First-principles data

HSE06-D3(BJ)//r2SCAN+rVV10 gives the reaction Ge-H* + BuSH → Ge-SBu* + H2 (BuSH = butanethiol) on Ge(100)-(2×1), with one H on each dimer atom (1.28 nm² cell) (remark: r2SCAN+rVV10 missed its lab check on barriers) an activation barrier (from the adsorbed state) of 1.80 eV and a transition-state energy (relative to the separated reactants) of 1.28 eV.

r2SCAN-D4//ωB97X-D3(BJ) gives gaseous PEt (name: ethylphosphorus) (remark: not checked against measurements) a vertical ionization energy of 8.99 eV, an adiabatic ionization energy of 8.08 eV, a vertical electron affinity of 0.63 eV, an adiabatic electron affinity of 0.71 eV and an anion vertical detachment energy of 0.70 eV.

PBEsol + Landauer transport gives Si occupying the Ru sublattice at the Σ9 (221)[11̄0] symmetric tilt boundary of CsCl-structured RuAl (solute coverage of 3.75 nm⁻²) (remark: the same calculation in r2SCAN missed its lab check on pure metals' clean boundaries; may not be converged) a specific resistance added to the clean boundary's of 1.06 fΩ m², a specific resistance of 1.88 fΩ m², a mean electron reflection probability of 72.2 % and a Landauer conductance per area of 0.3841 ×10¹⁵ S/m².

B2GP-PLYP-D3(BJ)//ωB97X-D3(BJ) predicts that the gas-phase dissociative electron attachment e⁻ + BOCl → BCl⁻ + O (remark: not checked against measurements) has a thermochemical threshold energy at 0 K of 8.34 eV.

CCSD(T)//ωB97X-D3(BJ) gives the gas-phase dissociative electron attachment e⁻ + nBuNH2 → nPr⁻ + CH2NH2 (parent molecule: butylamine) (remark: not checked against measurements) a thermochemical threshold energy at 0 K of 3.49 eV.

DFT (r2SCAN) predicts that a Ga atom (bonded to 4 O; 3.67 Å from the defect) at an O vacancy (charge 0; the missing O was bonded to 1 Ga and 3 Zn; nearest metals Zn at 1.7 Å, Zn at 1.8 Å, Ga at 1.8 Å, Zn at 2.6 Å and In at 3.4 Å) in InGaZnO₄ (amorphous) (remark: not checked against measurements; a learned potential made the glass; with the core hole its sign may differ) has an initial-state Ga 1s binding-energy shift (relative to its element's mean in the defect-free film) of -0.20 eV and an initial-state Ga 1s binding-energy shift (relative to the same atom without the defect) of -0.11 eV.

LAK on r2SCAN geometries gives a Ga atom (bonded to 5 O at 1.89 to 1.97 Å) in amorphous In-Ga-Zn-O (In:Ga:Zn = 2:2:1) (defect-free, melt-quenched sample 2) (remark: such values missed their lab check; a learned potential made the glass) a quadrupole coupling C_Q of ⁷¹Ga of -14.7 MHz.

DFT (r2SCAN) gives Y-doped polar orthorhombic ZrO₂ (Pca2₁) with Y on 6.25% of cation sites and charge-compensating vacancies on 1.56% of O sites ((111) film, -3% biaxial strain, one Zr₃₀Y₂O₆₃ SQS, lowest-barrier unconstrained switching path found, 32 f.u.) (remark: not checked against measurements; the path passes a structure below both polar states) a switching barrier of 15.3 meV per formula unit.

r2SCAN+rVV10 gives the antipolar Pbca phase of ZrO₂ (in-plane lattice fixed to the polar phase's (111) plane at 0% biaxial strain, most stable orientation of this phase) (remark: not checked against measurements) an energy relative to the polar Pca21 film of -13.2 meV per formula unit.

r2SCAN on r2SCAN+rVV10 geometries gives a Si atom (in Cl3Si; bonded to 3 Cl, and to Si of the surface) of reacted SiCl4 (split into Cl3Si (on Si and Ti) and Cl (on Ti)) on pristine C54 TiSi₂(001) (coverage = 0.64/nm2) (remark: the thin slab distorts; the surface is metastable, as it has a lower form; other products may be lower) a Bader charge of Si (ground state) of 1.53 e, a Bader charge of Si (with the core hole, counting its charge) of 0.90 e and an adsorbate's gain of Bader electrons with the core hole (which overstates the charge transfer) of 0.89.

HSE06 on r2SCAN geometries gives an O atom (neighbours Ga at 1.85 Å (which has 4 O), Ga at 1.96 Å (4 O), Ga at 2.07 Å (5 O); 2.6 Å from the defect) at an O vacancy (charge +1; the missing O was bonded to 3 Ga; nearest metals Ga at 1.7 Å, Ga at 2.3 Å, Ga at 3.1 Å, Ga at 3.3 Å and Ga at 3.6 Å) in Ga₂O₃ (amorphous) (remark: a learned potential made the glass; this form is never the stable one in HSE06) a net s spin on the atom (in its PAW sphere) of 0.006 electrons and a net p spin on the atom (in its PAW sphere) of 0.040 electrons.

ωB97M-V without VV10//ωB97X-D3(BJ) predicts that gaseous SiMe2(NC4H8) (name: dimethyl(pyrrolidino)silicon) (remark: not checked against measurements) has a mean static electronic polarizability of 17.4 Å³.